Simulation summary

r2SCAN+rVV10 gives a Cl atom (bonded to Mo, and to Si of the surface; one of 2 alike) of intact adsorbed MoCl5 on bare CoSi2(111), ending in a Si-Co-Si trilayer (coverage 0.91 per nm²) (remark: at best metastable, as a reacted form is lower) a chlorine–molybdenum bond length of 2.47 Å, a Cl(adsorbate)-Si(surface) bond distance of 2.24 Å and a height along the surface normal, measured from the adsorbate-free slab's topmost heavy atom of 2.2 Å.